formula, symmetry, case, method, result
H4NCl phase III, -, -, SevenNet-l3i5 (machine-learned potential), shear modulus (Hill average) 11.20 GPa; Young's modulus (Hill average) 29.41 GPa; elastic constant C11 45.18 GPa; elastic constant C12 16.64 GPa; elastic constant C44 9.52 GPa; Poisson's ratio (Hill average) 0.312
(100)-oriented BaIrRhB2 surface, "I-4m2, tetragonal", 3.9 Å thick, HSE12s, calculated band gap 0.0 eV
Ti2Mn2Co2GaAl, P-4m2, -, PBEsol, density of states within about 0.4 eV of the Fermi level 0.993 states/eV per atom; spin polarisation near the Fermi level -63.01 %; largest spin moment on one atom 0.895 μB
(010)-oriented ordered In1.5Ga0.5NAs surface, "Cm, monoclinic", 9.6 Å thick, r2SCAN, surface energy 0.6 J/m2
(001)-oriented Sr5Ca2 surface, "C2/c, monoclinic", 15.9 Å thick, WC, calculated band gap 0.0 eV
ordered Cd0.2Hg0.8S0.4Se0.6, "I-4m2, tetragonal", -, PBEsol, shear modulus (Hill average) 15.03 GPa; Young's modulus (Hill average) 41.32 GPa; elastic constant C11 81.19 GPa; elastic constant C12 35.18 GPa; elastic constant C13 49.48 GPa; elastic constant C33 64.63 GPa
Hg5ZnSeTe5, "P1, triclinic", -, HSE06, calculated gap between filled and empty levels 0.045 eV
CaAu2GaAl, "I-4m2, tetragonal", -, AM05, density of states within about 0.2 eV of the Fermi level 0.458 states/eV per atom